| formula | theory | magnitude of the longitudinal piezoelectric coefficient d33 along c [pC/N] |
|---|---|---|
| zinc-blende MgSe | r²SCAN, for one domain at 0 K | 0.0 |